reaction of Si(NH2)2(NHSiH3)2 with H3PO4 in aqueous solution to form NH3 and Si(NH2)(NHSiH3)2(OP(O)(OH)2), solutes in molecular (undissociated) form, 1 M in pure water, implicit solvation only | ωB97M-V/SMD//B3LYP-D4 (remark: checked against only a few measurements) | G(products) − G(reactants) at 25 °C: -69.9 kJ/mol | ΔE_elec of reaction: -87.6 kJ/mol
the aqueous reaction HF + [Si(OH)(BH3)(SiH3)2]⁻ → [SiF(OH)(BH3)(SiH3)]⁻ + SiH4, undissociated molecules at 1 mol/L in pure water, no explicit solvent | LC-ωPBE-D3(BJ)/SMD//B3LYP-D4 (remark: ωB97M-V favors borates' fluorination far too much, to judge by measurements; the continuum hydrates HF too weakly; continuum solvation is poor at so high a charge) | G(products) − G(reactants) at 25 °C: -133.9 kJ/mol
H2O(aq) + Sc(OH)2(NHSc(OH)2(H2O))(H2O)(aq) → Sc(OH)2(NH2)(H2O)(aq) + Sc(OH)3(H2O)(aq), solutes in molecular (undissociated) form, 1 M in pure water, implicit solvation only | PBE0-D3(BJ)/SMD//B3LYP-D4 (remark: checked against only a few measurements) | G(products) − G(reactants) at 25 °C: -40.7 kJ/mol
aq. reaction producing SiF(OSiH3)3 + H2 from HF + SiH(OSiH3)3, solutes in molecular (undissociated) form, 1 M in pure water, implicit solvation only | DLPNO-CCSD(T)/CBS//B3LYP-D4 plus ωB97M-V/SMD solvation (remark: checked against only a few measurements; the continuum hydrates HF too weakly) | G(products) − G(reactants) at 25 °C: -118.0 kJ/mol
aq. reaction producing SiH2F(OH) + SiH(SiH3)3 from HF + Si(SiH3)3(SiH2OH), solutes in molecular (undissociated) form, 1 M in pure water, implicit solvation only | DLPNO-CCSD(T)/CBS//B3LYP-D4 plus ωB97M-V/SMD solvation (remark: checked against only a few measurements; the continuum hydrates HF too weakly) | G(products) − G(reactants) at 25 °C: -133.6 kJ/mol
aq. reaction producing SiH3(NH2) + SiF(OH)(OSiH3)(NHSiH3) from HF + Si(OH)(OSiH3)(NHSiH3)2, solutes in molecular (undissociated) form, 1 M in pure water, implicit solvation only | r2SCAN-D4/SMD//B3LYP-D4 (remark: checked against only a few measurements; the continuum hydrates HF too weakly) | G(products) − G(reactants) at 25 °C: -74.9 kJ/mol
aqueous-phase reaction between NH2OH and Si(OH)3(OSiF(OH)2) producing SiF(OH)2(ONH2) and Si(OH)4, solutes in molecular (undissociated) form, 1 M in pure water, implicit solvation only | ωB97M-V/C-PCM//B3LYP-D4 (remark: checked against only a few measurements) | G(products) − G(reactants) at 25 °C: 21.0 kJ/mol
the aqueous reaction H2O + GeH2(OH)(SiH3) → H2 + GeH(OH)2(SiH3), undissociated molecules at 1 mol/L in pure water, no explicit solvent | ωB97M-V/C-PCM//B3LYP-D4 (remark: checked against only a few measurements) | G(products) − G(reactants) at 25 °C: -22.2 kJ/mol